When Zr2CoPtCu2Al2 (P-4m2) is calculated with DFT (r2SCAN), the calculated band gap is 0.00 eV.